Calculated properties

| crystal | space group | method | remark | MgCd₄O₅–MgHg₄O₅ mixing energy (I4̄ endmembers as reference) [meV atom⁻¹] |
|---|---|---|---|---|
| MgCdHg₃O₅ | No. 1 | r²SCAN | doubtful: the cell and its end members may not have kept one structure | -12.53 |